First-principles data

Task: estimate the HSE06 result for B2 RuAl [Pm-3m] (+3% shear strain between [001] and [110]).
Answer: average DOS within approximately ±0.2 eV of the Fermi level 0.626 states/eV per atom, mean magnitude of the group velocity on the Fermi surface 6.708 10⁵ m/s, E(ε) − E(0) 5.444 meV atom⁻¹ and shearing stress 4.302 GPa

Task: estimate the N12 result for MgFe2Pd9 [I4/mmm, #139] (I4/mmm chemical order, 67% hetero-pairs).
Answer: average DOS within approximately ±0.4 eV of the Fermi level 0.993 states/eV per atom, degree of spin polarisation around E_F -35.41 % and highest spin magnetic moment among all atomic sites 3.089 μ_B

Task: estimate the OFR2 result for ζ′-Au5Sn (-4.5% isotropic strain within the (11-20) plane).
Answer: average DOS within approximately ±0.2 eV of the Fermi level 0.301 states/eV per atom

Q: What does r2SCAN+rVV10 give for Nb2SSeTe2 [P3m1, #156]?
A: The heat of formation is -0.82 eV atom⁻¹.